{"formula": "CoAgAl", "sg": "P3m1", "case": "+1.6% biaxial strain in the (0001) plane", "xc": "r²SCAN", "density of states within about 0.2 eV of the Fermi level [states/eV per atom]": 0.408, "mean Fermi velocity [10⁵ m/s]": 4.993, "spin polarisation near the Fermi level [%]": -10.64, "largest spin moment on one atom [μB]": 1.669, "energy relative to the unstrained cell [meV/atom]": 5.941, "mean in-plane stress, positive in tension [GPa]": 3.898}
{"formula": "niobium tungsten germanide (NbWGe₂)", "sg": "Pmmm", "case": "at p = 3 GPa", "xc": "WC", "density of states within about 0.2 eV of the Fermi level [states/eV per atom]": 0.582, "mean Fermi velocity [10⁵ m/s]": 6.215}
{"formula": "Ru-Rh-Ti compound RuRhTi₂", "sg": "P4/mmm", "xc": "r²SCAN", "density of states within about 0.2 eV of the Fermi level [states/eV per atom]": 0.699, "mean Fermi velocity [10⁵ m/s]": 4.089}
{"formula": "chromium tantalum sulfide (CrTaS₄)", "sg": "P6̄m2", "case": "(0001) in-plane biaxial strain of +1.5%", "xc": "GGA-PBE", "density of states within about 0.2 eV of the Fermi level [states/eV per atom]": 0.451}
{"formula": "PtNi3SiGe3", "sg": "Pm", "case": "-3% biaxial strain in the (001) plane, other dimensions held", "xc": "SCAN", "density of states within about 0.2 eV of the Fermi level [states/eV per atom]": 0.284}
{"formula": "Fe-Co-Pt-Pd compound Fe₅Co₂Pt₂Pd", "sg": "P4/mmm", "xc": "GGA-PBEsol", "density of states within about 0.2 eV of the Fermi level [states/eV per atom]": 0.747, "spin polarisation near the Fermi level [%]": -52.81, "largest spin moment on one atom [μB]": 2.876}
{"formula": "Ta-Sn compound Ta₂Sn", "sg": "P6₃/mmc", "case": "lattice parameters set to Ta₂Ga values", "xc": "GGA-PBEsol", "density of states within about 0.2 eV of the Fermi level [states/eV per atom]": 0.752}
{"formula": "IrCu", "sg": "P-6m2", "case": "+2.25% biaxial strain in the (0001) plane", "xc": "GGA-PBEsol", "density of states within about 0.2 eV of the Fermi level [states/eV per atom]": 1.312, "mean Fermi velocity [10⁵ m/s]": 2.747, "energy relative to the unstrained cell [meV/atom]": 21.39, "mean in-plane stress, positive in tension [GPa]": 10.98}
{"formula": "cobalt palladium nickel germanide (CoPd₂NiGe₄)", "sg": "Pm", "xc": "AM05", "density of states within about 0.2 eV of the Fermi level [states/eV per atom]": 0.311}
{"formula": "iron cobalt boride (FeCoB₂)", "sg": "Amm2", "xc": "WC", "density of states within about 0.2 eV of the Fermi level [states/eV per atom]": 0.637, "mean Fermi velocity [10⁵ m/s]": 2.048, "spin polarisation near the Fermi level [%]": -30.22, "largest spin moment on one atom [μB]": 0.943}
{"formula": "niobium carbide (Nb₂C)", "sg": "P3̄m1", "case": "(0001) in-plane biaxial strain of +0.8%", "xc": "GGA-PBE", "density of states within about 0.2 eV of the Fermi level [states/eV per atom]": 0.469, "energy relative to the unstrained cell [meV/atom]": 2.566, "mean in-plane stress, positive in tension [GPa]": 3.649}
{"formula": "ZrHgNSb", "sg": "P3m1", "xc": "GGA-PBE", "remark": "doubtful", "density of states within about 0.2 eV of the Fermi level [states/eV per atom]": 0.167}
{"formula": "Hf2SSe2Te", "case": "sheet", "xc": "LDA", "density of states within about 0.2 eV of the Fermi level [states/eV per atom]": 0.169}
{"formula": "Al-Re compound Al₂Re", "sg": "P3̄m1", "xc": "GGA-PBE", "density of states within about 0.2 eV of the Fermi level [states/eV per atom]": 0.235, "mean Fermi velocity [10⁵ m/s]": 8.050}
{"formula": "Fe", "sg": "Fm-3m", "xc": "r²SCAN", "remark": "doubtful", "density of states within about 0.2 eV of the Fermi level [states/eV per atom]": 1.595, "mean Fermi velocity [10⁵ m/s]": 3.789}
{"formula": "vanadium niobium carbide (V₃NbC₄)", "sg": "Cmmm", "xc": "GGA-PBE", "density of states within about 0.2 eV of the Fermi level [states/eV per atom]": 0.506}